First-principles data

Compound & System & Functional & Remark & Result \\
\hline
RhO(OH) → RhO + OH (gas phase) & - & B2GP-PLYP-D3(BJ)//ωB97X-D3(BJ) & not checked against measurements & BDE(0 K) 3.06 eV \\
Ti(cyclo[CCHCHCHCHCH])(C6H6) adsorbed on Si-terminated TiSi(210) (axes b < c < a) & - & rev-vdW-DF2 & this method missed its lab check & formation energy (reference species: Ti(s), CH4(g), H2(g)) 11.15 eV \\
lanthanum on hafnium's site in a stack of monoclinic HfO2(010) sandwiched between Mo(110) electrodes & within the monoclinic HfO2 layer, d = 10.4 Å from the electrode's outermost plane, interface 1, 7 O neighbours, 9.4×10¹³ cm^-2 & r2SCAN meta-GGA & one site in one model & charge state adopted at the electrode's Fermi energy -1 e; Bader electron transfer from the defect to the electrode -0.25; Bader charge of the La atom 2.14 e; closest-neighbor bond length of the La atom, to O 2.24 Å \\
gaseous Ru(NH2)⁺ & quintet, cation of: amidoruthenium & ωB97M-V//ωB97X-D3(BJ) & the singlet is spin-contaminated, so the true gap may differ much & singlet–quintet electronic energy gap, E(singlet) − E(quintet) 0.37 eV \\
gaseous Ir(HCOO)F5 & - & ωB97M-V//ωB97X-D3(BJ) & - & multiplicity of the most stable spin state 4 \\
low-density amorphous InGaZnO4 (4.75 g/cm³) & O atom (bonded to 1 In, 1 Ga and 1 Zn; 3.22 Å from the defect) at an O vacancy holding one H (charge -1; as H on metal; the missing O was bonded to 1 In and 2 Ga; nearest metals Ga at 1.6 Å, Ga at 1.8 Å, In at 2.3 Å, Zn at 3.2 Å and Zn at 3.2 Å) & HSE06 on r²SCAN geometries & such values missed their lab check; a learned potential made the glass; metals trap two of the electrons, and in HSE06 such forms are almost never as stable as charge +1 & ¹⁷O quadrupolar coupling constant C_Q 5.04 MHz \\
elemental silicon & Pt at a substitutional site paired with C in an interstitial position, charge -1, spin 1/2, about Cs symmetry, nucleus: Si with 4 Si at 2.30 to 2.36 Å, 3.36 Å from the atom with the most spin, mean of 2 alike & DD-PBE0 on HSE06 geometries & - & Voronoi spin population of the atom 0.028 electrons \\
gaseous VO2Br & name: bromodioxovanadium & ωB97X-D3(BJ) & - & distance from central V to ligand O 1.562 Å; distance between the vanadium and bromine atoms 2.325 Å; Br–V–O angle 120 deg; ∠O–V–O 110 deg \\
the gas-phase reaction GeMe3(NEt2) → GeHMe3 + EtN=CHMe & - & CCSD(T)//PBE0-D3(BJ) & not checked against measurements & enthalpy of activation at 298 K (one step) 316.3 kJ/mol \\
the gas-phase reaction Rh(thd)3 → Rh(thd)2 + thd & thd: 2,2,6,6-tetramethyl-3,5-heptanedionato & ωB97M-V//PBE0-D3(BJ) & not checked against measurements & ΔH_diss(298 K) of the bond 307.3 kJ/mol; ΔG (298 K, 1 bar) 229 kJ/mol; ΔG (500 K, 1 bar) 175 kJ/mol; ΔG (700 K, 1 bar) 121 kJ/mol \\
the gas-phase dissociation AlH(nPr) → Al(nPr) + H & - & r²SCAN-D4//ωB97X-D3(BJ) & not checked against measurements & BDE(0 K) 2.26 eV \\
Ru(0001)-p(2×2)-O (θ = 1/4, hcp sites) & C atom (bonded to 3 H and S) of intact adsorbed MeSH, surface coverage 0.99 nm⁻² & r²SCAN ΔSCF on r²SCAN+rVV10 geometries & its lab check passed, but had no case like this & C 1s BE (vs. E_F, one-point calibration to experiment) 284.84 eV \\